Calculated properties

With LDA, we obtain for rhombohedral ZnMgBa6O8 in R32 (remark: doubtful: it includes the strain energy of another functional's geometry) an enthalpy of mixing ΔH_mix from the R-3c end members Ba3ZnO4 and Ba3MgO4 of 0.186 meV atom⁻¹.